DFT results

4H-SiC (P63mc) doped with 3.8×10²⁰ cm⁻³ As (0.781% of the C sublattice) (uncharged dopants in a regular array, each on a hexagonal site next to 4 silicon atoms, r2SCAN lattice as before doping, 3m symmetry at the dopant, SOC ignored) was studied in r2SCAN (remark: the same calculation in HSE06 missed its lab check; another form is close in energy, and other methods may prefer it; the mass is rough, as the band is strongly mixed), where its optical (conductivity) effective mass of electrons equals 0.419 m_e and its bare plasma energy equals 1.12 eV.
Within LAK on r2SCAN geometries, 3C-SiC (F-43m) with Te on 6.25% of the C sites (3.0×10²¹ cm⁻³) (periodic array of neutral dopants, at the undoped r2SCAN lattice, no spin-orbit coupling) (remark: the same calculation in HSE06 missed its lab check; the mass is rough, as the band is strongly mixed) is found to have an optical (conductivity) effective mass of electrons of 0.453 m_e and a bare plasma energy of 4.29 eV.
InGaZnO4 (space group R3m) doped with 3.1×10²¹ cm⁻³ Hf on 25% of the Zn sites (non-SOC calculation, crystal with distinct Ga and Zn layers, ordered array of charge-neutral dopants, undoped lattice constants from r2SCAN) was studied in HSE06 on r2SCAN geometries (remark: this method missed its lab check), where its optical (conductivity) effective mass of electrons equals 0.728 m_e and its bare plasma energy equals 3.41 eV.
Within LAK on r2SCAN geometries, InP (F-43m) with Se on 3.7% of the P sites (7.3×10²⁰ cm⁻³) (periodic array of neutral dopants, at the undoped r2SCAN+rVV10 lattice, no spin-orbit coupling) (remark: the same calculation in HSE06 missed its lab check; the sampled k-points may miss some valleys) is found to have an optical (conductivity) effective mass of electrons of 0.309 m_e and a bare plasma energy of 1.80 eV.
F-43m GaAs with [S_As] = 1.4×10²¹ cm⁻³ (6.25% of As sites) (neutral dopants in a periodic supercell, undoped r2SCAN lattice parameters, without SOC) was studied in LAK on r2SCAN geometries (remark: the same calculation in HSE06 missed its lab check; the sampled k-points may miss some valleys), where its optical (conductivity) effective mass of electrons equals 0.263 m_e and its bare plasma energy equals 2.68 eV.
Within TASK on r2SCAN geometries, 4H-SiC (P63mc) doped with 7.6×10²⁰ cm⁻³ As (1.56% of the C sublattice) (uncharged dopants in a regular array, each on a hexagonal site next to 4 silicon atoms, r2SCAN lattice as before doping, 3m symmetry at the dopant, SOC ignored) (remark: the same calculation in HSE06 missed its lab check; another form is close in energy, and other methods may prefer it) is found to have an optical (conductivity) effective mass of electrons of 0.400 m_e and a bare plasma energy of 1.61 eV.
the monoclinic β polymorph of Ga2O3 (C2/m) with Ga-site Ge doping (site fraction 8.33%, dopant density 3.2×10²¹/cm³) (dopants: neutral and periodic, site neighbors: 4 O, lattice: undoped r2SCAN, site symmetry: m, SOC: off) was studied in TASK on r2SCAN geometries (remark: the same calculation in HSE06 missed its lab check; another form is close in energy, and other methods may prefer it), where its optical (conductivity) effective mass of electrons equals 0.565 m_e and its bare plasma energy equals 2.78 eV.
Within r2SCAN, 3C-SiC (F-43m) with Bi on 3.12% of the C sites (1.5×10²¹ cm⁻³) (periodic array of neutral dopants, at the undoped r2SCAN lattice, no spin-orbit coupling) (remark: the same calculation in HSE06 missed its lab check; the mass is rough, as the band is strongly mixed) is found to have an optical (conductivity) effective mass of electrons of 0.361 m_e and a bare plasma energy of 2.40 eV.
Within TASK on r2SCAN geometries, In-site-doped InAs (F-43m) with 6.6×10²⁰ Sn atoms per cm³ (3.7% of that sublattice) (neutral dopant repeated periodically, cell clamped at the dopant-free r2SCAN+rVV10 lattice, SO coupling ignored) (remark: the same calculation in HSE06 missed its lab check; the band is ill-defined at some k-points; the sampled k-points may miss some valleys) is found to have an optical (conductivity) effective mass of electrons of 0.265 m_e and a bare plasma energy of 1.85 eV.
Within LAK on r2SCAN geometries, O-site-doped InGaZnO4 (R3m, H/(H + O) = 1.56 at.%, N_H = 7.7×10²⁰ cm⁻³) (crystal with Ga and Zn in separate layers, periodic array of neutral dopants, site beside 1 Ga and 3 Zn, at the undoped r2SCAN lattice, no spin-orbit coupling) (remark: the same calculation in HSE06 missed its lab check) is found to have an optical (conductivity) effective mass of electrons of 0.433 m_e and a bare plasma energy of 1.56 eV.
Within r2SCAN, 4H-SiC (P63mc) with As on 0.781% of the Si sites (3.8×10²⁰ cm⁻³) (periodic array of neutral dopants, site beside 4 C (quasi-cubic), at the undoped r2SCAN lattice, site symmetry 3m, no spin-orbit coupling) (remark: the same calculation in HSE06 missed its lab check; another form is close in energy, and other methods may prefer it) is found to have an optical (conductivity) effective mass of electrons of 0.434 m_e and a bare plasma energy of 1.10 eV.
As-doped SnO2 (P42/mnm, 4.17% of Sn sites substituted, 1.1×10²¹ cm⁻³) (neutral dopants in a periodic supercell, undoped r2SCAN lattice parameters, without SOC) was studied in TASK on r2SCAN geometries (remark: the same calculation in HSE06 missed its lab check; the mass is rough, as the band is strongly mixed), where its optical (conductivity) effective mass of electrons equals 0.447 m_e and its bare plasma energy equals 1.88 eV.